Calculated properties

Calculations on the gas-phase formation of Si(CH3)2(OCH3)2 and CH4 from Si(CH3)3(OCH3) and CH3OH by protonolysis with ωB97X-D3(BJ) yield a Si-O distance (new bond, first product) of 1.65 Å, a Mayer bond order of the new Si-O bond in the first product of 1.15, a q_Hirshfeld(Si) in product 1 of 0.47 e, a r(H–C) for the bond formed in the second product of 1.10 Å and a Mayer bond order of the second product's new hydrogen–carbon bond of 1.00.
Calculations on K substituting for Ga (K_Ga) in α-gallium mononitride (charge 0, spin 1, about Cs symmetry, nucleus: K with 5 N at 2.35 to 3.05 Å, part of the defect, 2.35 Å from the atom with the most spin) with HSE06 (remark: the sign means little, as η is near 1) yield a ³⁹K nuclear quadrupole coupling constant (NQCC), eQV_zz/h of 4.80 MHz and a quadrupolar asymmetry parameter ηQ of 0.98.
Calculations on diffusion of the pair of substitutional S and a vacancy on Si sites along the coincidence interface of Si-terminated NiSi2(111) with Si-terminated 3C-SiC(111) (matched at 9:13 surface cells, rotated by 13.9°, SiC strained by 2.9% and 2.9%) with r²SCAN (remark: this method missed its lab check; an idealized interface) yield a migration barrier along [-101] of 2.46 eV, a migration barrier along [1-21] of 2.46 eV, a migration barrier along the easiest direction, referenced to bulk of 0.90 eV and a migration barrier in the easiest direction minus the bulk's, plus the segregation energy of 0.15 eV.
Calculations on antimony-doped Si3Ge (P-4m2) containing 1.9×10²⁰ cm⁻³ of substitutional Sb_Ge (1.56% of that sublattice) (ordered alloy, periodic array of neutral dopants, at the undoped r2SCAN lattice, no spin-orbit coupling) with TASK on r2SCAN geometries (remark: the same calculation in HSE06 missed its lab check; the sampled k-points may miss some valleys) yield an EF − EV of 0.992 eV, a m*e,opt of 0.442 mₑ and an unscreened plasma energy ħω_p of 0.767 eV.
Calculations on the band of the antisymmetric Si-C stretch of CH3 bonded to Si (mixed with the rock of CH3 bonded to Si; 2 modes per cell) at the reacting site after the step O-H* + SiMe3(NMe2) → O-SiMe3* + HNMe2 on OH-terminated Si(111) (one OH per surface Si atom) (1.2 nm² cell) with rev-vdW-DF2 (remark: an idealized termination; the product may have lower forms) yield a harmonic vibrational frequency (intensity-weighted average) of 675 1/cm.
Calculations on IrH(CO)4* → Ir(CO)4* + H* on Ir(111) already carrying 7.8 × 10¹⁴ O adatoms/cm² (1.03 nm² cell) with r2SCAN+rVV10//rev-vdW-DF2 (remark: the same calculation in rev-vdW-DF2 missed its lab check on clean surfaces' barriers; the layer rearranges into a higher form than its reference, and a lower one may exist; an adsorbed state may be short-lived) yield a forward barrier Ea,fwd, referenced to the adsorbed reactant of 0.03 eV.
Calculations on C on N's site with added H near the interface of Al2O3 on GaN(0001) (1.5 Å into the GaN from interface 1, the Ga face, (0001), of GaN against Al2O3) with TASK (remark: one site in one model; one charge is only metastable; includes a wider rearrangement of the stack; its depth differs with its charge; the same calculation in HSE06 missed its lab check) yield a thermodynamic charge-state transition energy (+4/0) from the valence band top of GaN of -0.29 eV and a thermodynamic charge-state transition energy (+2/+1) from the valence band top of GaN of -1.70 eV.
Calculations on the reaction Ru(cymene)(tmm)* → Ru(CH2C(CH)CH2)(cymene)* + H* on Ru(0001) precovered with 1.9 tmm per nm² (1.59 nm² cell, cymene: p-cymene, tmm: trimethylenemethane) with optB88-vdW//rev-vdW-DF2 (remark: the same calculation in rev-vdW-DF2 missed its lab check on clean surfaces' barriers; the barrier may be too low, as DFT didn't follow the whole path; the clean surface's value is doubtful; it binds differently on the clean surface) yield a difference in gas-referenced transition-state energy between the covered and clean surfaces (covered − clean) of 0.58 eV.